DFT results

## monoclinic GaAlSc$_4$N$_6$ [Cm, No. 8]
SevenNet-l3i5 (machine-learned potential) results
remark: doubtful
Sc$_2$AlN$_3$–Sc$_2$GaN$_3$ mixing energy (Cmc21 endmembers as reference): 2.285 meV per atom